Calculated properties

monoclinic Cs₂GeSe₃(11-1) surface (C2/m)
functional: r2SCAN+rVV10
remark: about 0.9 eV more on a face of like energy
depth of the conduction band minimum below the vacuum level in semilocal DFT: 2.40 eV
semi-local DFT ionization potential (IP): 4.46 eV

wurtz-stannite Cu₂S₄SiZn
functional: an optimally tuned hybrid with spin-orbit coupling
theoretical energy gap: 2.95 eV
experimental value: band gap = 3.04 eV (orthorhombic, wurtzite-derived)

hexagonal BaBe₂O₄Zn (P-62c)
functional: HSE06
cell volume per atom: 12.0 Å³/atom

BiIn2S4 (Imma)
functional: r2SCAN+rVV10
rigidity modulus: 10 GPa
elastic modulus (E): 28 GPa